According to ωB97M-V/SMD//B3LYP-D4, aqueous [Al(OH)3-OSi(OH)3]⁻ (starting structure, before any attack on the bond at the dash) (remark: continuum solvation is poor at so high a charge) has a WBI of the Al–O bond to the leaving group of 0.53, an IAO-derived charge of the aluminum center of 1.51 e, an IAO charge on the leaving O of -1.09 e, a HOMO energy of -10.406 eV and a LUMO eigenvalue (state may have diffuse character) of 0.567 eV.
According to r2SCAN ΔSCF on r2SCAN+rVV10 geometries, a Zr atom (in C6H18N3Zr; bonded to 3 N, and to 2 O of the surface) of the adsorbed product of the step O-H* + Zr(NMe2)4 → O-Zr(NMe2)3* + HNMe2 on hydroxylated (-111) surface of monoclinic HfO2 with 2.3 terminal and 2.3 bridging OH groups per nm² (coverage = 0.76/nm2) (remark: not checked against measurements; the product may have lower forms; less sure for a transition metal in a compound) has a core-level Zr 3d5/2 binding-energy shift (relative to Zr bonded to 4 N in gaseous Zr(NMe2)4) of 0.53 eV, an initial-state part of the Zr 3d5/2 shift (relative to Zr bonded to 4 N in gaseous Zr(NMe2)4) of 1.39 eV and a final-state (screening) part of the Zr 3d5/2 shift (relative to Zr bonded to 4 N in gaseous Zr(NMe2)4) of -0.86 eV.
At the r2SCAN on HSE06 geometries level, a substitutional Cu atom (Cu_Si) in silicon-I (charge +1, spin 1, about C3v symmetry, nucleus: Si with 4 Si at 2.35 to 2.36 Å, 3.85 Å from the atom with the most spin, mean of 6 alike) (remark: the ground state is unsure; the isotropic part lacks core polarization) shows an isotropic hyperfine interaction with the ²⁹Si nucleus of -5.25 MHz and an A_dip(²⁹Si) (A∥ = A_iso + 2A_dip) of -2.11 MHz.
According to transition-state theory with Eckart tunneling on PBE0-D3(BJ)//ωB97X-D3(BJ), the gas-phase protolysis MoO2Cl2 + CH3CH(CH3)OH → MoO2(CH3CH(CH3)O)Cl + HCl (remark: the same calculation in ωB97M-V missed its lab check on rates) has a log₁₀[k∞(100 °C)/(cm³ molec⁻¹ s⁻¹)] of -17.6, a log₁₀[k∞(200 °C)/(cm³ molec⁻¹ s⁻¹)] of -17.2, a log₁₀[k∞(300 °C)/(cm³ molec⁻¹ s⁻¹)] of -16.8 and a log₁₀[k∞(400 °C)/(cm³ molec⁻¹ s⁻¹)] of -16.6.
According to ωB97M-V//ωB97X-D3(BJ), gaseous MnMe(CO)3⁻ (anion of: tricarbonyl(methyl)manganese) has a spin multiplicity of the ground state of 2.
At the B2GP-PLYP-D3(BJ)//ωB97X-D3(BJ) level, gaseous AsH2(NH2) (name: aminoarsine) (remark: not checked against measurements) shows a vertical ionization energy of 9.92 eV and an adiabatic ionization energy of 8.61 eV.
According to r2SCAN-D4 on a saddle from the learned potential OrbMol-v2, the gas-phase reaction IrF6 + HCl → IrClF5 + HF (remark: not checked against measurements; DFT didn't confirm this saddle; strong spin-orbit coupling is left out) has a transition-state electronic energy relative to the separated reactants (quartet path, step 1 of 2) of 2.9 kJ/mol.
At the RPBE on rescaled rev-vdW-DF2 geometries level, one boron atom replacing silicon in the outermost plane of the silicon-terminated (111) face of TiSi2 in the C54 structure (lattice parameters a < b < c) (remark: the same calculation in rev-vdW-DF2 missed its lab check on pure metals; the clean surface is partly reconstructed) shows a substitution energy of B for Si (B referenced to gas-phase BH3 minus 3/2 H2, Si to solid Si) of -0.04 eV and a segregation energy E_seg with respect to the same type of site at a depth of 4.4 Å (negative if this site is favoured) of -0.61 eV.
At the ωB97X-D3(BJ) level, the product complex of the gas-phase reaction Ru(cyclo[CHCHCHCHN])(EtCp) + SiH(NH2)3 → RuH(EtCp) + Si(NH2)3(cyclo[NCHCHCHCH]) (singlet; second reactant: a molecular model of a hydride on nitride; surface modeled: silicon nitride) shows a S − S(separated reactants) at 298 K and 1 bar of -194.6 J/(mol K), a Ru–N bond length (additional bond between the reactants) of 2.20 Å, a Mayer bond order of the additional Ru–N bond between the two reactants of 0.38 and a net Hirshfeld charge on the first reactant moiety of -0.19 e.
According to r2SCAN meta-GGA, bulk SiGe (F-43m) in which 3.12% of the silicon sites are occupied by gallium (impurity density 7.3×10²⁰ cm⁻³) (ordered alloy phase, periodic dopants in the neutral charge state, undoped r2SCAN lattice vectors, spin-orbit effects omitted) (remark: not checked against measurements) has a height of the L valley above the bottom of the conduction band in the pure host of 0.421 eV and a change from undoped to doped in the band-edge-referenced energy of the L conduction valley of 0.008 eV.
At the r2SCAN meta-GGA level, 3C-SiC:P (F-43m, 1.56% of Si sites, [P] = 7.6×10²⁰ cm⁻³) (neutral dopants in a periodic supercell, undoped r2SCAN lattice parameters, without SOC) (remark: not checked against measurements) shows a number of free electrons donated by each dopant atom of 1.
According to CCSD(T)//ωB97X-D3(BJ), the gas-phase ligand exchange IrF6 + AlI3 → IrF5I + AlFI2 (remark: not checked against measurements; strong spin-orbit coupling is left out) has a H(products) − H(reactants) at 298 K of -108.9 kJ mol⁻¹.
At the r2SCAN+rVV10 level, an F atom (bonded to Si of the surface) of reacted F2 (split into F (on Si) and CH3F (with CH3 from the slab, with no bond to the surface)) on amorphous SiO2 with 4.1 Si-CH3 per nm² (coverage 0.69 per nm²) (remark: one small patch, and a learned potential made the glass; other products may be lower) shows a length of the F-Si bond to the substrate of 1.59 Å and a height above the topmost non-hydrogen atom of the adsorbate-free surface of -0.9 Å.
At the harmonic transition-state theory on RPBE//rev-vdW-DF2 level, CH2CCHCCH* dissociation to CHCCHCCH* + H* at the (110) surface of molybdenum shows a log10(k1/s⁻¹), forward step, T = 200 °C of 11.9, a log10(k1/s⁻¹), forward step, T = 300 °C of 12.2, a log10(k1/s⁻¹), forward step, T = 400 °C of 12.4, a log₁₀(k_−1/s⁻¹), reverse step, per site with θ = 1 for each reacting adsorbate, T = 300 °C of 5.3 and a log10 γ at 300 °C, γ = reaction probability per gas-surface collision of 0.0.
According to RPBE on rescaled rev-vdW-DF2 geometries, I placed in a single Ti vacancy 4.2 Å below the γ-TiAl(110) surface with Al termination (Miller indices in the 4-atom cell setting) (remark: the same calculation in rev-vdW-DF2 missed its lab check on pure metals) has a reaction energy for substituting I for Ti, consuming HI(g) and yielding ½ H2(g) and Ti(s) of 3.33 eV.
According to HSE06 on r2SCAN+rVV10 geometries, a stack of α-In2Se3 (fourfold side down), α-In2Se3 (fourfold side down) and α-In2Se3 (fourfold side up) (bottom to top) in AbBcA BaAcB AcBbA stacking (sites lettered from the bottom, anions in capitals) (remark: not checked against measurements) has a contribution of layer 2 from the bottom to the conduction band minimum of 7 % and a contribution of layer 3 from the bottom to the conduction band minimum of 1 %.
At the PBEsol ΔSCF on r2SCAN geometries level, an O atom (bonded to 3 Al at 1.77 to 2.07 Å; 1.7 Å from the defect's centre; 3.1 Å into the amorphous Al2O3 from the electrode's outer plane) at an O vacancy (3.9 Å into the amorphous Al2O3 from the electrode's outer plane) in a stack of a-Al2O3 between two Mo(110) contacts (6.2 extra O/nm²) (remark: atoms' shifts narrowly missed their lab check; one small model of the interface; the stack has a lower, rebuilt form; includes a wider rearrangement of the stack; the shift's zero is unsure by a few tenths of an eV) shows a ΔEB(O 1s) relative to the mean EB 3 to 5.5 Å from the metal in amorphous Al2O3 without the defect of -0.12 eV, an O 1s binding-energy shift excluding final-state screening, referenced to the average 3 to 5.5 Å from the metal in amorphous Al2O3 without the defect of 0.23 eV and a screening part of the O 1s XPS chemical shift, measured from the mean line position 3–5.5 Å away from the metal in amorphous Al2O3 with the defect absent of -0.35 eV.
At the HSE06 on r2SCAN geometries level, an extra Ca atom in hydrogenated amorphous carbon (a-C:H) with 36% H (charge +2, Fermi level at mid-gap, mean over cells' lowest sites) (remark: not checked against measurements; the glass is a bond-switching model; the glass settled further in some cells) shows a solution energy (atomic Ca reference) of 0.02 eV.
At the B2GP-PLYP-D3(BJ)//ωB97X-D3(BJ) level, the reaction RuOBr3(g) + e⁻ → RuBr3⁻(g) + O(g) (remark: not checked against measurements) shows a thermochemical threshold Eth(0 K) of 1.09 eV.
At the ωB97M-V//ωB97X-D3(BJ) level, the gas-phase dissociative ionization e⁻ + RuCl2(OH) → RuCl2 + OH⁺ + 2 e⁻ (remark: not checked against measurements; a ground state's spin is unsure) shows a thermochemical threshold Eth(0 K) of 15.38 eV.
At the harmonic transition-state theory on r2SCAN+rVV10//rev-vdW-DF2 level, the reaction Al(CH3)3Br* → Al(CH3)2Br* + CH3* on Al-terminated Al3Ti(110) (remark: the same calculation in rev-vdW-DF2 missed its lab check on barriers; an adsorbate has partly split; only an estimate, as no saddle converged; further bonds break past the saddle) shows a log₁₀(k_−1/s⁻¹), reverse step, per site with θ = 1 for each reacting adsorbate, T = 300 °C of 5.9.
At the HSE06 ΔSCF on r2SCAN+rVV10 geometries level, a C atom (bonded to H, 2 C and Ru; one of 7 alike) of intact adsorbed Ru(EtCp)2 on bare monoclinic-phase ZrO2 (-111) substrate (coverage = 0.75/nm2) (remark: not checked against measurements) shows a core-level C 1s binding-energy shift (relative to C bonded to H, 2 C and Ru in gaseous Ru(EtCp)2, 1.43, 1.43 and 2.18 Å from its heavy neighbours) of 0.12 eV.
At the LDA on r2SCAN+rVV10 geometries level, a shorted capacitor of tetragonal (P4mm) KNbO3 (001) between Ag(001) electrodes (17 cation planes thick, ending in KO, fcc Ag strained to fit the film, abrupt single-domain model) (remark: the same calculation in HSE06 missed its lab check; sensitive to the k-mesh; carriers spilled into the film in r2SCAN+rVV10, so barriers and fields reflect a pinned band edge, not the interface) shows an n-type Schottky barrier with polarisation pointing away from the interface of 1.57 eV, a conduction-band offset from the electrode Fermi level (P toward the interface) of 0.93 eV, an EF − EV at the interface that the polarisation points away from of -0.06 eV and a Φp (P pointing toward the interface) of 0.59 eV.
At the r2SCAN ΔSCF level, an O atom (neighbours In at 2.12 Å (which has 5 O), In at 2.18 Å (6 O), In at 2.22 Å (5 O), In at 2.23 Å (6 O); 2.38 Å from the defect) at an O vacancy (charge +2; the missing O was bonded to 3 In and 1 Zn; nearest metals Zn at 1.9 Å, In at 2.1 Å, In at 2.4 Å, In at 2.9 Å and In at 3.3 Å) in amorphous oxide of In and Zn in the atomic ratio 2:1 (remark: not checked against measurements; a learned potential made the glass; includes a lasting rearrangement of the glass; without the cell's charged background, about 0.2 eV higher per unit of positive charge) shows an O 1s binding energy relative to the average for oxygen in the defect-free film of 0.34 eV.
At the r2SCAN meta-GGA level, an O atom (neighbours Ga at 1.82 Å (which has 3 O), Zn at 1.92 Å (4 O), Ga at 1.95 Å (5 O); 2.71 Å from the defect) at interstitial H (charge -1; as H on metal; nearest metals Ga at 1.6 Å, Zn at 1.8 Å, Ga at 3.0 Å, Zn at 3.2 Å and Ga at 3.3 Å) in amorphous InGaZnO4 of low density (5.24 g/cm³) (remark: such values missed their lab check; a learned potential made the glass; usually not the lowest form at this charge) shows a C_Q(¹⁷O) of 5.46 MHz and an electric field gradient asymmetry parameter of 0.54.
At the harmonic transition-state theory on r2SCAN+rVV10//rev-vdW-DF2 level, the reaction TiCpNCl2* → TiCpNCl* + Cl* on N/Ti-terminated TiN(100) (remark: the same calculation in rev-vdW-DF2 missed its lab check on barriers) shows a log10(k1/s⁻¹), forward step, T = 200 °C of 6.0, a log10(k1/s⁻¹), forward step, T = 300 °C of 7.0, a log10(k1/s⁻¹), forward step, T = 400 °C of 7.8 and a log₁₀(k_−1/s⁻¹), reverse step, per site with θ = 1 for each reacting adsorbate, T = 300 °C of 4.6.
At the r2SCAN-D4//PBE0-D3(BJ) level, the gas-phase reaction Te(OEt)2 + H2O → Te(OH)(OEt) + EtOH (remark: not checked against measurements) shows a molar enthalpy of reaction, Δ_rH_m, at 298 K of 11.1 kJ mol⁻¹.
At the r2SCAN ΔSCF on r2SCAN+rVV10 geometries level, a surface Mg atom (bonded to 5 O, and to O of the adsorbate; 0.2 Å above the adsorbate-free surface's top heavy atom; one of 2 alike) beside intact adsorbed HCOOH on clean MgO(100) (coverage = 0.71/nm2) (remark: its calibration, in a metal, may not carry over; at best metastable, as a reacted form is lower) shows a Mg 2p3/2 binding energy (referenced to the vacuum level of the adsorbate-free surface, calibrated to one measured line) of 53.63 eV.
According to r2SCAN on r2SCAN+rVV10 geometries, a free-standing (001) film of 2 cation layers cut from polar orthorhombic (Pca21) Hf0.5Zr0.5O2 (polar axis c, Hf and Zr in alternate planes, 1×2 cell, with 1 × (O²⁻ added on the positive face and O²⁻ taken off on the negative face) per 53 Å² cell, faces named by its polarization as cut) (remark: not checked against measurements) has an E_rel of the parent crystal (reference: bulk monoclinic P21/c) of 55.3 meV per cation.
According to RPBE on rescaled r2SCAN geometries, the substitutional-interstitial Ag-H pair (Ag on the Cu site) in copper (space group Fm-3m, no. 225) (3.12 Å pair in a 108-site cell, 3 host atoms common to both first shells, H–Cu coordination number 6) (remark: not checked against measurements) has an E_bind (> 0 attractive, < 0 repulsive) of 0.012 eV.
According to PBEsol on rescaled r2SCAN geometries, a free-standing 0.69 nm thick (100) film of NbAs (space group I41md) (4 atomic layers, with 2.4 H atoms/nm² adsorbed in an ordered layer on the top face) (remark: not checked against measurements) has an adsorption energy per H atom relative to ½ H2 (negative = bound, no ZPE) of -1.37 eV.
At the HSE06 hybrid DFT level, a Nb atom occupying a Mo lattice site (Nb_Mo) in 2H-molybdenum ditelluride (remark: this method missed its lab check) shows a highest stable charge state of 0.00 e and a lower end of the stable charge-state range of -1 e.